DFT results

[DFT (r2SCAN)] orthorhombic PaBa3F10 (space group Cmcm): avg. Bader vol. (Ba) = 23.9 Å³, avg. Bader vol. (Pa) = 16.0 Å³, avg. Bader vol. (F) = 14.8 Å³
[r2SCAN shifted to the HSE06 gap] orthorhombic Pr3NS3 (space group Pnma): refractive index extrapolated to infinite wavelength = 2.55, optical dielectric constant = 6.51, real refractive index (589 nm) = 2.75, birefringence in the long-wavelength limit = 0.015, birefringence (λ = 589 nm) = 0.013, direct absorption onset at α = 1 μm⁻¹ = 2.60 eV
[r2SCAN+rVV10] tetragonal ZnCdTe2 (space group I-42d): ab-plane hole mass = 0.54 m_0, hole effective mass along [001] = 0.53 m_0
[DFT (r2SCAN)] tetragonal Pt3RuY2Si4 (space group P-4m2): g(E_F) = 0.28 per eV per atom
[r2SCAN shifted to the HSE06 gap] tetragonal Cu2CaF6 (space group I4/mmm): index of refraction at 589 nm for light polarized perpendicular to the c-axis = 1.59, RI at 589 nm (along c) = 1.60
[DFT (r2SCAN)] orthorhombic SnZnCaAs2 (space group Cmc21): absolute value of eQV_zz/h at the zinc nucleus = 11.2 MHz, highest zero-field quadrupole resonance frequency of the Zn nuclei = 3.27 MHz, electric field gradient V_zz at Sn = -15.1 ×10²¹ V/m², η of the EFG at Sn = 0.06
[r2SCAN+rVV10] C3HAg2N3O3 (space group C2/c): avg. Bader vol. (Ag) = 19.1 Å³, avg. Bader vol. (C) = 3.9 Å³, avg. Bader vol. (O) = 14.4 Å³, avg. Bader vol. (N) = 11.9 Å³, avg. Bader vol. (H) = 1.9 Å³
[DFT (r2SCAN)] rhombohedral Ga4Pd2RhLa (space group R-3m): g(E_F) = 0.33 per eV per atom
[DFT (r2SCAN)] RhAs2O6 (space group C2/m): magnetic moment = 0.0 Bohr magnetons per atom
[hybrid DFT (HSE06)] trigonal Zr(HPO3)2 (zirconium phosphite) (space group P-3): calculated E_gap = 6.2 eV
[r2SCAN with spin–orbit coupling] trigonal AcRb3Sb2O6 (space group P-3m1): spin splitting of the valence band = 0.00 meV, valence-band spin-splitting constant = 0.00 eV Å, magnitude of the conduction-band spin splitting = 0.00 meV, linear spin-splitting coefficient of the conduction band = 0.00 eV Å
[DFT (r2SCAN)] tetragonal Al8Rh (space group I4/mmm): bandwidth of hyperbolic dispersion = 0.00 eV, mean imaginary dielectric constant ε₂ due to interband transitions at wavelengths of 800 to 2500 nm = 69
[DFT (r2SCAN)] hexagonal InMgCa (space group P-62m): imaginary part of the dielectric constant due to interband transitions at 0.5 eV = 24, imaginary part of the dielectric constant due to interband transitions at 0.75 eV = 9.8, imaginary part of the dielectric constant due to interband transitions at 1 eV = 30, imaginary part of the dielectric constant due to interband transitions at 1.25 eV = 56, imaginary part of the dielectric constant due to interband transitions at 1.5 eV = 43, imaginary part of the dielectric constant due to interband transitions at 2 eV = 19
[DFT (r2SCAN)] tetragonal NiNb4P (space group P4/mcc): elastic constant C11 = 336 GPa, elastic constant C12 = 145 GPa, elastic constant C13 = 132 GPa, elastic constant C33 = 361 GPa, elastic constant C44 = 109 GPa, elastic constant C66 = 107 GPa
[r2SCAN shifted to the HSE06 gap] monoclinic K2LuCO7P (space group P21/m): direct absorption onset at α = 1 μm⁻¹ = 7.29 eV, calculated energy difference ΔE (absorption onset minus band gap) = 1.05 eV, direct absorption onset at α = 10 μm⁻¹ = 8.14 eV, 589 nm absorption coefficient due to k-conserving transitions = 0.00 per μm, ideal solar conversion efficiency of a 0.5 micron thick PV cell without phonon-assisted absorption = 0.0 %
[r2SCAN+rVV10] NaAc5S8 (space group I-4): average electron effective mass = 0.70 m_0